Computed values

MgAl$_2$GeN$_4$ (space group I$\bar{4}$2m, #121) (+3% biaxial strain in the (100) plane) was studied in SevenNet-0 (machine-learned potential), where its volume equals 11.6 Å³/atom.